{"formula": "AlInN2", "sg": "R-3m", "case": "(11-20) surface, 6.1 Å film", "xc": "rVV10", "calculated E_gap [eV]": 0.00, "experimental value": "Al0.5In0.5N (alloy, wurtzite, P63mc): optical gap 2.56 eV (film, sputtered on sapphire, degenerate n-type 10^20-10^21 cm-3, Burstein-Moss shifted)"}
{"formula": "Cu3Mg3P4", "sg": "P-43m", "xc": "GGA-PBEsol", "electronic density of states near the Fermi level (within about 0.4 eV) [states/eV per atom]": 0.458}